First-principles data

compound & theory & remark & formation energy (reference species: Al(s), CH$_{4}$(g), H$_{2}$(g)) [eV] \\
\hline
adsorbed Al(CH$_{3}$) on Al-terminated RuAl(100) & RPBE//rev-vdW-DF2 & the same calculation in rev-vdW-DF2 missed its lab check & 1.39 \\